Calculated properties

With vdW-DF-cx, we obtain for TiW3Cu4 (I4mm) a density of states within about 0.4 eV of the Fermi level of 0.799 states/eV per atom and an energy of mixing from TiCu and WCu in the P4/nmm structure of 27.03 meV/atom.
Calculations on B_i^{0} in ThRu2B2 (Fddd, orthorhombic) (30 atoms per supercell) with r2SCAN+D3(BJ) yield a density of states within about 0.4 eV of the Fermi level of 0.370 states/eV per atom.
Calculations on Sc_Ti in TiRuNiAl (P4mm, tetragonal) (x_Sc = 12.5%) with RPBE yield a density of states within about 0.4 eV of the Fermi level of 0.413 states/eV per atom.
Calculations on V_In^{0} (next to 6 Au, 1 Hf, 2 In and 3 Zr) in HfZr3Au6In6 (Fmm2, orthorhombic) (32 atoms per supercell) with r²SCAN yield a density of states within about 0.4 eV of the Fermi level of 0.637 states/eV per atom.
Calculations on PuNi3-type ThFe3 with r²SCAN yield a density of states within about 0.4 eV of the Fermi level of 0.882 states/eV per atom, a spin polarisation near the Fermi level of -39.45 % and a largest spin moment on one atom of 2.745 μB.
With r²SCAN, we obtain for WGeSi (Cm, monoclinic) a density of states within about 0.4 eV of the Fermi level of 0.155 states/eV per atom.
With DFT-LDA, we obtain for RuB2 (Pmmn) a density of states within about 0.4 eV of the Fermi level of 0.258 states/eV per atom.
With GGA-PBE, we obtain for Zr2CSn MAX phase (P63/mmc) a density of states within about 0.4 eV of the Fermi level of 0.362 states/eV per atom.
Calculations on Sn_Al (next to 2 Co and 6 Ni) in CoNi2Al3 (P-3m1, trigonal) (1 of 18 replaced) with optB88-vdW yield a density of states within about 0.4 eV of the Fermi level of 0.570 states/eV per atom.
With vdW-DF2, we obtain for Cu substituting for Fe in FeI2 (P-3m1) (1 in 8) a density of states within about 0.4 eV of the Fermi level of 0.884 states/eV per atom, a spin polarisation near the Fermi level of -15.55 %, a net spin moment of the cell of 3.371 μB and a largest spin moment on one atom of 3.475 μB.
Calculations on Sc substituting for Hf in rock-salt HfC (Fm-3m) (1 in 16) with GGA-PBE yield a density of states within about 0.4 eV of the Fermi level of 0.154 states/eV per atom.
Calculations on Se substituting for P in In3NPAs (P3m1) (1 in 4) with DFT-LDA yield a density of states within about 0.4 eV of the Fermi level of 0.119 states/eV per atom.